{"formula": "In4GaAlSb6", "sg": "Pm", "xc": "PET-OMat-S (machine-learned potential)", "Voigt–Reuss–Hill shear modulus [GPa]": 19.09, "Hill-averaged Young's modulus [GPa]": 49.02, "ν_H": 0.284, "H_V (empirical estimate) [GPa]": 2.882, "polycrystalline longitudinal sound velocity [km s⁻¹]": 3.493, "transverse wave speed c_T in a polycrystalline solid [km s⁻¹]": 1.918}
{"formula": "ordered Sn3PbS0.5Se2.5Te", "sg": "Pm", "xc": "PET-OMat-S (machine-learned potential)", "Voigt–Reuss–Hill shear modulus [GPa]": 10.32, "Hill-averaged Young's modulus [GPa]": 26.25, "ν_H": 0.272, "polycrystalline longitudinal sound velocity [km s⁻¹]": 2.293, "transverse wave speed c_T in a polycrystalline solid [km s⁻¹]": 1.284, "Debye temperature from elastic constants [K]": 137.0}
{"formula": "In3Lu", "sg": "Pm-3m", "xc": "CHGNet 0.3.0 (machine-learned potential)", "Voigt–Reuss–Hill shear modulus [GPa]": 5.51, "Hill-averaged Young's modulus [GPa]": 16.02, "C11 [GPa]": 62.48, "C12 [GPa]": 55.15, "C44 [GPa]": 7.24, "ν_H": 0.454}
{"formula": "IrPdSi", "sg": "P-62m", "xc": "PET-OMat-S (machine-learned potential)", "Voigt–Reuss–Hill shear modulus [GPa]": 49.25, "Hill-averaged Young's modulus [GPa]": 137.1, "C11 [GPa]": 285.3, "C12 [GPa]": 236.3, "C13 [GPa]": 163.4, "C33 [GPa]": 241.4}
{"formula": "6H-SZn", "case": "starting from P63mc structure 2", "xc": "Stillinger-Weber (force field)", "Voigt–Reuss–Hill shear modulus [GPa]": 22.19, "Hill-averaged Young's modulus [GPa]": 60.91, "C11 [GPa]": 110.8, "C12 [GPa]": 65.06, "C13 [GPa]": 63.16, "C33 [GPa]": 111.5, "measured": "SZn (phase not stated): shear modulus = 31 GPa (polycrystal, 298 K), Young's modulus = 75 GPa (CVD material)"}
{"formula": "ordered Ga0.5In0.5N", "sg": "P4/mmm", "xc": "DFT-PBEsol", "Voigt–Reuss–Hill shear modulus [GPa]": 112.9, "Hill-averaged Young's modulus [GPa]": 282.5, "C11 [GPa]": 359.4, "C12 [GPa]": 70.83, "C13 [GPa]": 134.7, "C33 [GPa]": 300.7}
{"formula": "Hg2Te3Zn", "sg": "P3m1", "xc": "Stillinger-Weber (force field)", "Voigt–Reuss–Hill shear modulus [GPa]": 16.13, "Hill-averaged Young's modulus [GPa]": 43.37, "C11 [GPa]": 73.79, "C12 [GPa]": 36.83, "C13 [GPa]": 32.27, "C33 [GPa]": 67.97}
{"formula": "CoFe2Zn", "sg": "P4/mmm", "xc": "PET-OMat-S (machine-learned potential)", "Voigt–Reuss–Hill shear modulus [GPa]": 59.94, "Hill-averaged Young's modulus [GPa]": 157.6, "C11 [GPa]": 163.5, "C12 [GPa]": 121.4, "C13 [GPa]": 127.1, "C33 [GPa]": 205.8}
{"formula": "In3GaH12", "sg": "R-3m", "xc": "DFT (LDA)", "Voigt–Reuss–Hill shear modulus [GPa]": 23.49, "Hill-averaged Young's modulus [GPa]": 55.49, "C11 [GPa]": 62.36, "C12 [GPa]": 13.72, "C13 [GPa]": 10.38, "C33 [GPa]": 67.56}
{"formula": "NbO8V3", "sg": "P2/m", "xc": "MACE-MPA-0 (machine-learned potential)", "Voigt–Reuss–Hill shear modulus [GPa]": 72.69, "Hill-averaged Young's modulus [GPa]": 189.9}
{"formula": "GeO6Zr2", "sg": "C222", "xc": "rigid-ion Morse (force field)", "Voigt–Reuss–Hill shear modulus [GPa]": 7.71, "Hill-averaged Young's modulus [GPa]": 22.47}
{"formula": "Mg5HgSTe5", "sg": "Cm", "xc": "PET-OMat-S (machine-learned potential)", "Voigt–Reuss–Hill shear modulus [GPa]": 12.83, "Hill-averaged Young's modulus [GPa]": 34.39, "ν_H": 0.340, "polycrystalline longitudinal sound velocity [km s⁻¹]": 3.546, "transverse wave speed c_T in a polycrystalline solid [km s⁻¹]": 1.747, "Debye temperature from elastic constants [K]": 182.7}
{"formula": "beta-AlCo", "xc": "EAM (force field)", "Voigt–Reuss–Hill shear modulus [GPa]": 30.33, "Hill-averaged Young's modulus [GPa]": 84.49, "C11 [GPa]": 140.6, "C12 [GPa]": 126.8, "C44 [GPa]": 71.42, "measured": "Young's modulus = 294 GPa (B2)"}
{"formula": "NbRu", "sg": "P4/mmm", "xc": "MACE-MPA-0 (machine-learned potential)", "Voigt–Reuss–Hill shear modulus [GPa]": 58.45, "Hill-averaged Young's modulus [GPa]": 160.0, "C11 [GPa]": 326.1, "C12 [GPa]": 133.1, "C13 [GPa]": 142.6, "C33 [GPa]": 341.0}
{"formula": "Fe3Ni2Pt", "sg": "P3m1", "xc": "PET-OMat-S (machine-learned potential)", "Voigt–Reuss–Hill shear modulus [GPa]": 43.35, "Hill-averaged Young's modulus [GPa]": 120.3, "C11 [GPa]": 311.3, "C12 [GPa]": 142.8, "C13 [GPa]": 89.02, "C33 [GPa]": 350.6}
{"formula": "ordered In1.5Ga0.5AsBi", "sg": "P-4m2", "case": "in the In3GaAs2Sb2 lattice", "xc": "MACE-MPA-0+D3(BJ) (machine-learned potential)", "Voigt–Reuss–Hill shear modulus [GPa]": 13.95, "Hill-averaged Young's modulus [GPa]": 38.98, "C11 [GPa]": 83.75, "C12 [GPa]": 44.91, "C13 [GPa]": 59.45, "C33 [GPa]": 74.53}